Computed values

Within DFT (r2SCAN), Mn2Co3Zn3 in Pmmm is found to have a manganese electric field gradient (V_zz) of 2.24 ×10²¹ V/m², a Mn quadrupolar asymmetry parameter η_Q of 0.77, an unsigned quadrupole coupling constant (QCC) of Mn of 17.9 MHz and a highest pure quadrupole resonance frequency of manganese of 4.91 MHz.
Within r2SCAN+U, Sr6CaMn4O13 in P2_1, no. 4 is found to have a calcium electric field gradient (V_zz) of -1.69 ×10²¹ V/m², a Ca quadrupolar asymmetry parameter η_Q of 0.49, an unsigned quadrupole coupling constant (QCC) of Ca of 1.67 MHz and a highest pure quadrupole resonance frequency of calcium of 0.348 MHz.
Within r2SCAN+rVV10, WMo3Te2Se6 in P-6m2 is found to have a tungsten electric field gradient (V_zz) of -19.1 ×10²¹ V/m², a W quadrupolar asymmetry parameter η_Q of 0.00, a tellurium electric field gradient (V_zz) of -19.2 ×10²¹ V/m² and a Te quadrupolar asymmetry parameter η_Q of 0.00.
Within DFT (r2SCAN), Sc2Rh5ZnSi2 in P4/mbm, no. 127 is found to have a scandium electric field gradient (V_zz) of -2.43 ×10²¹ V/m², a Sc quadrupolar asymmetry parameter η_Q of 0.15, an unsigned quadrupole coupling constant (QCC) of Sc of 12.9 MHz, a highest pure quadrupole resonance frequency of scandium of 2.77 MHz, a zinc electric field gradient (V_zz) of 0.74 ×10²¹ V/m² and a Zn quadrupolar asymmetry parameter η_Q of 0.00.